According to r²SCAN, Ta solute at the Σ13(510)[001] symmetric tilt grain boundary of fcc Cu (on Cu sites, solute coverage 3.07 atoms/nm²) has a minimum Ta-Cu distance of 2.67 Å, a tantalum solute charge by Bader partitioning of 1.31 e and a Δδ<sub>n</sub> (normal expansion, relative to clean GB) of 0.02 Å.